Calculated properties

ferroelectric lithium niobate, Cu_{i}, dopant-favourable growth limit, μ_Cu − μ_Cu(elemental) = 0 eV by r2SCAN with HSE06 band edges (remark: a lower state may be missing; the guest may have taken a host atom's site; not checked against measurements) → energy of formation for net charge +4 with the electron chemical potential at the VBM -7.16 eV, energy of formation for net charge +3 with the electron chemical potential at the VBM -6.37 eV, energy of formation for net charge +2 with the electron chemical potential at the VBM -4.40 eV, energy of formation for net charge +1 with the electron chemical potential at the VBM -1.47 eV, defect formation enthalpy with the Fermi energy at midgap 0.63 eV
CuAu-I Ga0.5Al0.5As, Zr_{Al}, ordered phase of the alloy, optimal growth conditions for incorporation, chemical potentials of -1.85 eV (Zr) and -0.42 eV (Al) relative to their elemental references by r2SCAN with HSE06 band edges (remark: not checked against measurements) → energy of formation for net charge +1 with the electron chemical potential at the VBM 1.31 eV, energy of formation for net charge 0 with the electron chemical potential at the VBM 2.55 eV, energy of formation for net charge -1 with the electron chemical potential at the VBM 4.44 eV, energy of formation for net charge -2 with the electron chemical potential at the VBM 7.10 eV, defect formation enthalpy with the Fermi energy at midgap 2.24 eV
B-tantalum pentoxide, Bi_{Ta}, at the chemical-potential limit giving the lowest formation energy, Δμ(Bi) = -2.35 eV, Δμ(Ta) = -8.07 eV (elemental references) by r2SCAN with HSE06 band edges + a polaron self-interaction correction (remark: not checked against measurements) → energy of formation for net charge +1 with the electron chemical potential at the VBM 2.12 eV
monoclinic zirconia in #14, Ar_{i}, dopant-favourable growth limit, μ_Ar − μ_Ar(elemental) = 0 eV by r2SCAN with HSE06 band edges (remark: a lower state may be missing; the defect may not keep this charge in a larger cell; not checked against measurements) → energy of formation for net charge -2 with the electron chemical potential at the VBM 17.06 eV
monoclinic hafnium oxide in #14, C_{O}, 4e site, 3×Hf + 1×O coordination, d_avg = 2.19 Å, optimal growth limit for incorporation, with μ_C − μ_C(elemental) = 0 eV and μ_O − μ_O(elemental) = -4.62 eV by r2SCAN with HSE06 band edges (remark: an unsure finite-size correction; not checked against measurements) → energy of formation for net charge +4 with the electron chemical potential at the VBM -5.90 eV
silicon carbodiimide nitride in #41, Cl_{i}, dopant-favourable growth limit, μ_Cl − μ_Cl(elemental) = -1.2 eV by r2SCAN with HSE06 band edges (remark: a lower state may be missing; not checked against measurements) → energy of formation for net charge +1 with the electron chemical potential at the VBM 1.87 eV, energy of formation for net charge 0 with the electron chemical potential at the VBM 2.88 eV, energy of formation for net charge -1 with the electron chemical potential at the VBM 4.76 eV, defect formation enthalpy with the Fermi energy at midgap 1.87 eV
rutile MgF2 in P42/mnm, P on Mg's site, with the pure elements as reservoirs by HSE06 (remark: not checked against measurements) → energy of formation for net charge -2 with the electron chemical potential at the VBM 24.36 eV, energy of formation for net charge -3 with the electron chemical potential at the VBM 32.91 eV
tetragonal BaTiO3 in P4mm, interstitial Si, in the growth that favours it most, with chemical potentials relative to the elements of -0.39 eV for Si by r2SCAN with HSE06 band edges + a hydrogenic model with r2SCAN's band mass (remark: the perfect host is probably unstable at 0 K; a lower state may be missing; not checked against measurements) → energy of formation for net charge +3 with the electron chemical potential at the VBM -4.41 eV, energy of formation for net charge +2 with the electron chemical potential at the VBM -1.11 eV, energy of formation for net charge +1 with the electron chemical potential at the VBM 2.19 eV, energy of formation for net charge 0 with the electron chemical potential at the VBM 5.50 eV